formula, space group, case, functional, result
orthorhombic NiGe, Pnma, -, GGA-PBE, maximum first-shell bond length around germanium 2.522 Å
orthorhombic ordered Hf0.25Zr0.75O2, Amm2, -, GGA-PBEsol, CBM effective mass 0.81 mₑ
orthorhombic MoTa, Cmmm, on the lattice of WMo, GGA-PBE, average distance from each atom to its closest neighbor 2.749 Å; average distance from the Ta site to its 8 nearest neighbors 2.749 Å
orthorhombic InSc2N3, Immm, -1.2% biaxial strain in the (001) plane, GGA-PBEsol, static dielectric constant 41